crystal & symmetry & case & functional & volume per atom [Å3/atom] \\
\hline
La₉Ir₂Sn₃ & P3̄m1 & - & r2SCAN & 33.2 \\
Ca₃PSb & Pmmn & - & PBEsol & 28.0 \\
PbSeS & P4/mbm & - & PBEsol & 24.5 \\
HfTiO₄ & I4̄m2 & - & PBEsol+U & 12.7 \\
Al3B3N3SbP2 & P31m & -0.75% biaxial strain in the (0001) plane & HSE06 & 12.1 \\
Co₄Ga₃Sn & R3̄m & - & PBEsol & 12.4 \\
PdIn₅ & P4/mmm & -1.5% uniaxial strain along [110] & r2SCAN & 25.0 \\
Hf₂Sn₃S₆Se₄ & P3m1 & - & r2SCAN+D3(BJ) & 23.9 \\